Computed values

C8H8BrNS2 (P21)
functional: HSE06+D3(BJ)
remark: doubtful
m_h* (harmonic average over directions): 6.581 m0

C6H4INO (P21)
functional: LDA
remark: doubtful
m_h* (harmonic average over directions): 3.788 m0